DFT results

Crystal & Space group & System & Functional & Remark & γ_surf [J/m²] \\
\hline
(100) Rh2PtIn surface & I4/mmm & 6.0 Å film & r²SCAN+SOC & doubtful: it includes the strain energy of another functional's geometry & 1.79 \\
(001) Cs4CaF5 surface & I4/m & 9.0 Å film & DFT (r2SCAN) & - & 0.22 \\
(311) TaW surface & Fd-3m & 7.7 Å film & DFT (PBEsol) & - & 3.66 \\
(100) TaIr surface & Pmma & 6.9 Å film & DFT (r2SCAN) & - & 2.64 \\
(010) Ba4GeBr4 surface & C2/m & 9.5 Å film & rev-vdW-DF2 & doubtful: it includes the strain energy of another functional's geometry & 0.43 \\
Ca2Rh & I4/mcm & (101) surface, 11.5 Å film & DFT (r2SCAN) & - & 0.74 \\
(110) AuAg4 surface & I4/m & 13.6 Å film & PET-MAD-S 1.6 (machine-learned potential) & - & 1.14 \\
(100) MgIrP surface & Pnma & 6.4 Å film & PET-OMat-S (machine-learned potential) & - & 1.08 \\
Pt2Ni3 & I4/mmm & (101) surface, 5.3 Å film & hybrid DFT (HSE06) & doubtful: it includes the strain energy of another functional's geometry & 1.73 \\
(10-10) Ca3STe2 surface & P63/mmc & 11.0 Å film & DFT (PBEsol) & doubtful: the cells may differ in a second way, such as a distortion that only some of them made, so their differences needn't come from the stated change & 0.97 \\
(10-10) RhPdO2 surface & R-3m & 5.2 Å film & rev-vdW-DF2 & doubtful: it includes the strain energy of another functional's geometry & 1.76 \\
(010) Ti2Pd3 surface & Cmcm & 4.7 Å film & PET-OMat-S (machine-learned potential) & - & 1.45 \\